DFT results

Co6FeGe3(10-1) slab in P21/m, no. 11 by r2SCAN → work function Φ 4.6 eV
Ta12Na5N20(101) slab in C2/m, no. 12 by r2SCAN → work function Φ 3.1 eV
Co2SiP(210) slab in P21/c, no. 14, treated as non-magnetic by r2SCAN → work function Φ 4.9 eV
AlFe5B4(111) slab in Pmmm, no. 47 by r2SCAN → work function Φ 4.9 eV